crystal & space group & theory & result \\
\hline
Mg$_{3}$Cu$_{4}$Ge$_{2}$ & P-62m, #189 & r²SCAN & theoretical band gap 0.00 eV \\
La$_{6}$Ni$_{2}$Al & Immm, #71 & r²SCAN & plasma frequency 1.98 eV; rms Fermi velocity 2.38 ×10⁵ m/s; resistivity times mean free path 32.1 ×10⁻¹⁶ Ω m²; lowest plasma frequency 1.79 eV; highest plasma frequency 2.08 eV; resistivity times mean free path along best axis 29.4 ×10⁻¹⁶ Ω m² \\
TiV$_{2}$Ir$_{5}$ & Pbam, #55 & r²SCAN & energy of formation -0.61 eV per atom \\
thallium cerium praseodymium sulfide (Tl3Ce2PrS6) & C2/m & r2SCAN+rVV10 & mean electron mass 7.30 electron masses \\
GdRhIn & P-62m, #189 & r²SCAN & largest spin moment within a sphere 7.10 μB \\
C6H12N2NiO6 & P21 & r2SCAN+U+rVV10 & effective density of valence states at 300 K 1.7e+20 per cm³; distance to the next valence band of its spin 0.00 eV; distance to the valence top of the other spin 0.58 eV \\
RbBeAsO$_{4}$ & Pna2$_{1}$, #33 & r²SCAN & hole mass (along a) 2.3 m_e; hole mass (along b) 3.4 m_e; hole mass (along c) 13 m_e \\
Gd$_{2}$GeCl$_{2}$ & P-3m1, #164 & r2SCAN+rVV10 & volume 26.8 Å³ per atom \\